DFT results

Au5GeO4 in P21/c, (001) facet
functional: r²SCAN
γ_surf: 0.5 J m⁻²

Y2NiIn8 in P4/mmm
functional: r²SCAN
bulk modulus B: 68 GPa

A15 Nb3Sb, (111) facet
functional: r²SCAN
E_vac − E_F: 3.8 eV

Sc6Ni2Ge in P-62m
functional: r²SCAN
remark: the magnetic order is undecided
net magnetic moment μ: 0.1 μB/atom